{"formula": "adatom on Ni(111)", "case": "reaction Ni(HCOO)2* → Ni(HCOO)2(g) at the added Ni atom (originally bonded to 3 Ni), 1.30 nm^2 surface supercell", "xc": "rev-vdW-DF2//r2SCAN+rVV10", "remark": "not checked against measurements; a state may be metastable; another spin state is close in energy", "desorption energy (E_des) of the etch product [eV]": 2.96}
{"formula": "amorphous InGaZnO4 of low density (5.24 g/cm³)", "case": "O atom (of a hydroxyl; neighbours Ga at 1.96 Å (which has 4 O), Zn at 2.04 Å (5 O), In at 2.52 Å (6 O); H at 0.984 Å; 0.98 Å from the defect) at interstitial H (charge +1; as a hydroxyl; nearest metals Ga at 2.4 Å, Zn at 2.5 Å, In at 2.9 Å, Zn at 2.9 Å and Zn at 3.0 Å)", "xc": "LAK with a full core hole on r2SCAN geometries", "remark": "such values missed their lab check; a learned potential made the glass; includes a lasting rearrangement of the glass", "O K-edge NEXAFS onset shift referenced to the same atom without the defect [eV]": 1.85, "O K-edge absorption centroid shift relative to the same atom without the defect [eV]": 0.78}
{"formula": "Al3Hf", "sg": "#139", "case": "freestanding 0.63-nm-diameter nanowire oriented along the [001] direction, tI8 D0₂₂ lattice, 16 atoms per period along the axis, as Al12Hf4", "xc": "r²SCAN", "fraction of bulk bonds broken in the ideal cut (bond cutoff 3.33 Å) [%]": 44, "ratio of undercoordinated to total atoms Nuc/N_tot for the ideal bulk truncation [%]": 100}
{"formula": "WO3 with an amorphous structure", "case": "one N2 molecule, at the bottleneck of one simulation cell, centered 3.34 Å from the nearest atom of the unperturbed glass, shortest guest–host contact N···O 3.12 Å", "xc": "r2SCAN+rVV10", "remark": "a learned potential made the glass; its cells are open ones, with large voids; the gas only turns or shifts at the saddle; the barrier is only a lower bound for its path; a lower path may be missing", "diffusion jump length λ [Å]": 0.3, "Δr_max of the glass atoms (initial to final state of the jump) [Å]": 0.0, "diffusion barrier of that individual hop from its less stable site, with coarser settings [eV]": 0.07, "Em of that single hop from its lower-energy site (coarser settings) [eV]": 0.07}
{"formula": "(Ca, Nb) co-doped layered hexagonal GaN with 33.3% Ca and 16.7% Nb on the cation sites, layers held flat", "case": "zero pressure, one Ga24Ca16Nb8N48 SQS", "xc": "r2SCAN+rVV10", "remark": "not checked against measurements", "a-axis lattice parameter [Å]": 3.672, "unit-cell edge c [Å]": 4.523}
{"formula": "β-Si3N4(0001), surface coverage 6.0 NH2 nm⁻² and 6.0 NH nm⁻²", "case": "reaction N-H* + Mn(EtCp)2 → N-Mn(EtCp)* + EtCpH (first ligand exchange), periodic surface cell, 1.50 nm²", "xc": "rev-vdW-DF2//r2SCAN+rVV10", "remark": "not checked against measurements; the gas's spin state is unsure", "energy of adsorption before reaction, with negative values for bound states [eV]": -1.87, "ΔE_rxn from the separated reactants to the separated products [eV]": 0.23, "E(separated products, best site found) − E(separated reactants) [eV]": -0.24, "pre-desorption reaction energy, from separated reactants to adsorbed products [eV]": 0.03}
{"formula": "InMe3 adsorbed on GaN(10-10), with one NH2 on each top Ga and one H on each top N", "case": "molecular adsorption, coverage 1.01 nm⁻²", "xc": "r2SCAN+rVV10", "remark": "not checked against measurements", "binding energy to the surface (negative if bound) [eV]": -1.15}
{"formula": "interstitial H in amorphous In-Sn-Zn oxide (In:Sn:Zn = 4:1:1)", "case": "150-atom sample no. 3, Fermi level at the conduction band minimum, against ½H2", "xc": "DD-PBE0", "remark": "a learned potential made the glass; not checked against measurements", "formation energy of the most favorable site in the +1 charge state [eV]": -1.47, "E_form at the most stable site (q = -1, hydride only for q = -1) [eV]": 0.78}
{"formula": "gallium arsenide", "sg": "#216", "case": "ordered alloy with Ge substituting for 1 of 8 Ga atoms, cell formula Ga7GeAs8, SG F-43m, charge 0, shear plane (111), shear direction [11-2], other σij = 0", "xc": "r²SCAN", "remark": "on a coarse k-mesh that may miss the band edges", "bandgap between the highest occupied and lowest unoccupied states at the maximum of the r2SCAN stress–strain curve (zero if the guest species contributes free carriers) [eV]": 0.00}
{"formula": "α-quartz SiO2(10-10) with a vicinal silanol density of 7.6 nm⁻²", "case": "etch step (*O)3SiF + HF(g) + HF(g) → (*O)2SiF2 + *OH + HF(g) (HF breaking the Si-O back bond, with a second HF as the proton's relay), supercell cross-section 1.31 nm²", "xc": "RPBE//r2SCAN+rVV10", "remark": "r2SCAN+rVV10 missed its lab check on barriers; a lower path may exist; the reference surface relaxed to a lower form", "ΔE‡ relative to the adsorbed reactants [eV]": 2.51, "energy of the transition state with respect to the infinitely separated reactants [eV]": 1.89, "reverse barrier from the adsorbed products [eV]": 1.13}
{"formula": "bare β-Ga2O3(010)", "case": "Al atom (in AlCl2; bonded to 2 Cl, and to 2 O of the surface) of reacted AlCl3 (split into AlCl2 (on Ga and O) and Cl (on Ga)), coverage 0.73 per nm²", "xc": "HSE06 ΔSCF on r2SCAN+rVV10 geometries", "remark": "its lab check passed, but had no case like this; the surface is metastable, as it has a lower form; its calibration, in a metal, may not carry over; other products may be lower", "EB(Al 2p3/2) (adsorbate-free surface E_vac = 0, calibrated to one experimental line) [eV]": 80.81}
{"formula": "NH3 adsorbate on the CoAl(110) slab with mixed Al–Co termination and a pre-existing I adlayer of 3.3 atoms/nm²", "case": "cell cross-section 0.91 nm^2", "xc": "rev-vdW-DF2", "remark": "this method missed its lab check on clean surfaces", "ΔE_ads (negative for stable adsorption) [eV]": -1.06, "change in adsorbate binding energy from the clean surface (positive = weakened, negative = strengthened) [eV]": -0.11}